Simulation summary

## α-quartz SiO2(0001) with a geminal silanol density of 9.7 nm⁻², O atom (in CH2O; bonded to C, and to Si of the surface; accepting an H bond from O) of reacted HCHO (turned into CH3O2 (with OH from the slab, on Si)), θ = 0.70 nm⁻²
HSE06 ΔSCF on r²SCAN+rVV10 geometries results
remark: not checked against measurements; other products may be lower
core-level O 1s binding-energy shift (relative to O bonded to C in gaseous HCHO): -1.17 eV

## amorphous HfO2 on single-layer WSe2, O atom (bonded to 4 Hf at 2.09 to 2.44 Å; 3.0 Å into the amorphous HfO2 from the interface) in a stack
PBEsol ΔSCF on HSE06+D3(BJ) geometries results
remark: atoms' shifts narrowly missed their lab check; one small model of the interface
core-level O 1s binding-energy shift (relative to the mean line inside the amorphous HfO2): -0.13 eV
initial-state part of the O 1s shift (relative to the mean line inside the amorphous HfO2): -0.13 eV
final-state (screening) part of the O 1s shift (relative to the mean line inside the amorphous HfO2): 0.00 eV

## wurtzite zinc oxide, N-Zn pair (N(O)–Zn(i)), charge +1, atom: O with 5 Zn at 2.01 to 2.32 Å, 2.3 Å from the defect
HSE06 ΔSCF on r²SCAN geometries results
remark: such values missed their lab check
core-level O 1s binding-energy shift (relative to the perfect crystal): 0.63 eV

## non-crystalline La2O3 layer over a non-crystalline SiO2 underlayer, O atom (bonded to 2 Si at 1.59 to 1.60 Å with an angle of 147°; 6.4 Å into the amorphous SiO2 from the interface) in a stack
HSE06 ΔSCF results
remark: atoms' shifts narrowly missed their lab check; one small model of the interface; includes this model's interface dipole
core-level O 1s binding-energy shift (relative to the mean line inside the amorphous La2O3): 3.88 eV

## anatase TiO2 (I41/amd), Mg on Ti's site next to interstitial H, charge -1, atom: O with 1 H at 0.98 Å, 2 Ti at 2.07 to 2.08 Å and 1 Mg at 2.13 Å, 1.0 Å from the defect
PBEsol ΔSCF on r²SCAN geometries results
remark: such values missed their lab check
core-level O 1s binding-energy shift (relative to the perfect crystal): 1.33 eV

## HfO2 on the In-terminated InP(001) surface, O atom (bonded to 3 Hf at 2.03 to 2.29 Å; 2.2 Å into the amorphous HfO2 from the interface) in a stack
HSE06 ΔSCF results
remark: atoms' shifts narrowly missed their lab check; one small model of the interface
core-level O 1s binding-energy shift (relative to the mean line inside the amorphous HfO2): -0.18 eV

## amorphous InGaZnO4 with a low mass density of 5.24 g cm⁻³, O atom (neighbours Ga at 1.90 Å (which has 4 O), Zn at 1.96 Å (4 O), Zn at 2.08 Å (3 O), In at 2.23 Å (5 O); 2.67 Å from the defect) at interstitial H (charge -1; as H on metal; nearest metals Zn at 1.6 Å, Zn at 1.7 Å, Ga at 3.0 Å, In at 3.1 Å and Zn at 3.1 Å)
r²SCAN ΔSCF results
remark: not checked against measurements; a learned potential made the glass; usually not the lowest form at this charge; includes a lasting rearrangement of the glass; without the cell's charged background, about 0.2 eV higher per unit of positive charge
core-level O 1s binding-energy shift (relative to its element's mean in the defect-free film): 0.28 eV

## clean Si(100)-p(2×2) with buckled dimers, O atom (in C3H9OSi; bonded to Si, and to Si of the surface) of reacted SiMe3(OMe) (split into C3H9OSi (on Si) and CH3 (on Si)), θ = 0.85 nm⁻²
HSE06 ΔSCF on r²SCAN+rVV10 geometries results
remark: not checked against measurements; other products may be lower
core-level O 1s binding-energy shift (relative to O bonded to C and Si in gaseous SiMe3(OMe)): -1.27 eV

## monoclinic gallium oxide, Bi atom occupying a Ga lattice site, charge 0, on the Ga site with 6 O at 1.94 to 2.07 Å, atom: O with 3 Ga at 1.86 to 1.99 Å, 3.1 Å from the defect
r²SCAN ΔSCF results
remark: such values missed their lab check
core-level O 1s binding-energy shift (relative to the same site in the perfect crystal): 0.26 eV
core-level O 1s binding-energy shift (relative to the mean over O's sites in the perfect crystal): 0.38 eV
initial-state part of the O 1s shift (relative to the same site in the perfect crystal): 0.41 eV
final-state (screening) part of the O 1s shift (relative to the same site in the perfect crystal): -0.15 eV

## Al2O3 on the As-terminated In0.5Ga0.5As(001) surface, O atom (bonded to 3 Al at 1.79 to 1.85 Å; 4.1 Å into the amorphous Al2O3 from the interface) in a stack
r²SCAN ΔSCF on HSE06 geometries results
remark: atoms' shifts narrowly missed their lab check; one small model of the interface; the alloy is an ordered stand-in
core-level O 1s binding-energy shift (relative to the mean line inside the amorphous Al2O3): 0.19 eV

## non-crystalline In–Ga–Zn oxide with [In]:[Ga]:[Zn] = 5:1:6, O atom (neighbours Zn at 2.05 Å (which has 5 O), In at 2.12 Å (5 O), In at 2.17 Å (5 O), Zn at 2.19 Å (4 O); 2.44 Å from the defect) at an O vacancy holding two H (charge 0; as two H on metals; the missing O was bonded to 1 In and 3 Zn; nearest metals Zn at 1.9 Å, Zn at 1.9 Å, In at 2.1 Å, Zn at 2.2 Å and In at 3.6 Å)
HSE06 ΔSCF on r²SCAN geometries results
remark: not checked against measurements; a learned potential made the glass
core-level O 1s binding-energy shift (relative to its element's mean in the defect-free film): -0.07 eV

## non-crystalline Al2O3 layer over a non-crystalline InGaZn4O7 underlayer, O atom (bonded to 1 Si at 1.65 Å and 2 Zn at 2.05 to 2.09 Å; bonded to the added Si; 1.5 Å into the amorphous InGaZn4O7 from the interface) at Si on Zn's site with added H (charge +3; 2.3 Å into the amorphous InGaZn4O7 from the interface) in a stack
HSE06 ΔSCF results
remark: atoms' shifts narrowly missed their lab check; one small model of the interface; includes a wider rearrangement of the stack
core-level O 1s binding-energy shift (relative to the mean line inside the amorphous InGaZn4O7 without the defect): 1.62 eV

## TiN(001)/a-Al2O3/TiN(001) stack with 5.2 extra O atoms per nm², O atom (bonded to 1 Al at 1.81 Å and 2 Ti at 1.88 to 1.97 Å; 3.0 Å from the defect's centre; 1.8 Å into the amorphous Al2O3 from the electrode's outer plane) at interstitial O (2.1 Å into the amorphous Al2O3 from the electrode's outer plane) in a stack
r²SCAN ΔSCF results
remark: atoms' shifts narrowly missed their lab check; one small model of the interface; the stack has a lower, rebuilt form; includes a wider rearrangement of the stack; atoms move off their sites; the shift's zero is unsure by a few tenths of an eV
core-level O 1s binding-energy shift (relative to the mean line 3 to 5.5 Å from the metal in the amorphous Al2O3 without the defect): -0.51 eV

## amorphous indium zinc oxide with an atomic In:Zn ratio of 5:1, O atom (neighbours In at 2.09 Å (which has 5 O), In at 2.11 Å (5 O), In at 2.35 Å (6 O), In at 2.39 Å (6 O)), quenched structure 2, no defects
r²SCAN ΔSCF results
remark: not checked against measurements; a learned potential made the glass
core-level O 1s binding-energy shift (relative to its element's mean in the defect-free film): 0.53 eV

## α-beryllium oxide, vacancy on the O sublattice, charge -2, atom: O with 3 Be at 1.54 to 1.60 Å, 2.9 Å from the defect
PBEsol ΔSCF on r²SCAN geometries results
remark: such values missed their lab check
core-level O 1s binding-energy shift (relative to the perfect crystal): -2.67 eV

## non-crystalline Al2O3 layer over a non-crystalline InGa3Zn2O8 underlayer, O atom (bonded to 3 Al at 1.75 to 1.96 Å; 2.3 Å from the defect's centre; 5.4 Å into the amorphous Al2O3 from the interface) at an O vacancy (charge +2; 5.2 Å into the amorphous Al2O3 from the interface) in a stack
r²SCAN ΔSCF on HSE06 geometries results
remark: atoms' shifts narrowly missed their lab check; one small model of the interface; includes this model's interface dipole
core-level O 1s binding-energy shift (relative to the mean line inside the amorphous InGa3Zn2O8 without the defect): 1.10 eV

## Si2N2O (Cmc21), vacancy of O next to interstitial H, charge -1, atom: O with 2 Si at 1.62 to 1.64 Å, 3.4 Å from the defect
HSE06 ΔSCF on r²SCAN geometries results
remark: such values missed their lab check
core-level O 1s binding-energy shift (relative to the perfect crystal): -0.73 eV

## calcium fluoride (Fm-3m), O-vacancy pair (O(F)–V(F)), charge 0, atom: O with 4 Ca at 2.21 to 2.29 Å and 4 F at 2.85 Å, part of the defect
PBEsol ΔSCF on r²SCAN geometries results
remark: such values missed their lab check
core-level O 1s binding-energy shift (relative to O on F's site at charge -1): 0.66 eV

## non-crystalline In–Ga–Zn oxide with [In]:[Ga]:[Zn] = 3:1:2, O atom (neighbours Zn at 1.84 Å (which has 4 O), In at 2.10 Å (5 O), In at 2.13 Å (5 O); 3.04 Å from the defect) at an O vacancy holding one H (charge +1; as H on metal; the missing O was bonded to 2 In and 2 Zn; nearest metals Zn at 1.9 Å, In at 2.1 Å, In at 2.9 Å, Zn at 3.1 Å and Ga at 3.1 Å)
LAK ΔSCF on r²SCAN geometries results
remark: not checked against measurements; a learned potential made the glass; without the cell's charged background, about 0.2 eV higher per unit of positive charge
core-level O 1s binding-energy shift (relative to its element's mean in the defect-free film): -0.60 eV

## amorphous In-Zn oxide (In:Zn = 1:1), O atom (of a hydroxyl; neighbours Zn at 2.04 Å (which has 4 O), Zn at 2.12 Å (4 O), Zn at 2.21 Å (5 O); H at 0.972 Å; 0.97 Å from the defect) at interstitial H (charge -1; as a hydroxyl; nearest metals Zn at 2.4 Å, Zn at 2.6 Å, Zn at 2.7 Å, Zn at 2.7 Å and Zn at 2.9 Å)
LAK ΔSCF on r²SCAN geometries results
remark: a learned potential made the glass; it may ionize in a larger cell; metals trap two of the electrons, and in HSE06 such forms are almost never as stable as charge +1; includes a lasting rearrangement of the glass; without the cell's charged background, about 0.2 eV higher per unit of positive charge
core-level O 1s binding-energy shift (relative to its element's mean in the defect-free film): 1.93 eV

## bixbyite indium oxide (Ia-3), Au atom occupying an In lattice site, charge 0, on the In site with 6 O at 2.13 to 2.23 Å, atom: O with 1 Au at 1.99 Å and 3 In at 2.22 to 2.25 Å, 2.0 Å from the defect
PBEsol ΔSCF on r²SCAN geometries results
remark: such values missed their lab check
core-level O 1s binding-energy shift (relative to the perfect crystal): 0.61 eV

## non-crystalline In–Ga–Zn oxide with [In]:[Ga]:[Zn] = 5:1:3, O atom (neighbours Zn at 1.93 Å (which has 3 O), In at 2.07 Å (4 O), In at 2.10 Å (6 O); 2.83 Å from the defect) at an O vacancy holding one H (charge -1; as H on metal; the missing O was bonded to 3 In and 1 Zn; nearest metals In at 1.9 Å, Zn at 2.3 Å, In at 2.3 Å, In at 2.5 Å and In at 3.7 Å)
r²SCAN ΔSCF results
remark: not checked against measurements; a learned potential made the glass; it may ionize in a larger cell; metals trap two of the electrons, and in HSE06 such forms are almost never as stable as charge +1; without the cell's charged background, about 0.2 eV higher per unit of positive charge
core-level O 1s binding-energy shift (relative to its element's mean in the defect-free film): -0.76 eV

## amorphous indium gallium oxide with an atomic In:Ga ratio of 3:1, O atom (neighbours In at 2.10 Å (which has 5 O), In at 2.16 Å (5 O), In at 2.22 Å (6 O); 3.62 Å from the defect) at an O vacancy holding one H (charge -1; as H on metal; the missing O was bonded to 3 In and 1 Ga; nearest metals In at 2.0 Å, Ga at 2.1 Å, In at 2.5 Å, In at 3.3 Å and In at 3.6 Å)
HSE06 ΔSCF on r²SCAN geometries results
remark: not checked against measurements; a learned potential made the glass; it may ionize in a larger cell; metals trap two of the electrons, and in HSE06 such forms are almost never as stable as charge +1; includes a lasting rearrangement of the glass; without the cell's charged background, about 0.2 eV higher per unit of positive charge
core-level O 1s binding-energy shift (relative to its element's mean in the defect-free film): -0.33 eV

## SiO2 on Si(111), O atom (bonded to 2 Si at 1.63 to 1.66 Å with an angle of 140°; 3.9 Å from the defect's centre; 0.8 Å into the amorphous SiO2 from the interface) at a Si dangling bond (backed by three Si, a centre of the Pb family) (charge 0; spin moment 1 μB; 0.9 Å into the Si from the interface) in a stack
r²SCAN ΔSCF on HSE06 geometries results
remark: atoms' shifts narrowly missed their lab check; one small model of the interface; the mean of any spin-split line
core-level O 1s binding-energy shift (relative to the mean line inside the amorphous SiO2 without the defect): -1.06 eV